Simulation summary

| Crystal | Space group | Method | Remark | Result |
|---|---|---|---|---|
| Co1 F4 Ni1 | No. 109 | a study of an altermagnet's splitting in HSE06 (with r2SCAN+U's k-mesh correction) | from a coarse k-mesh | average altermagnetic spin splitting (HSE06) 0.027 eV |
| Na1 Ni2 O6 Te1 | No. 1 | r2SCAN+rVV10 | - | formation energy -1.25 eV per atom |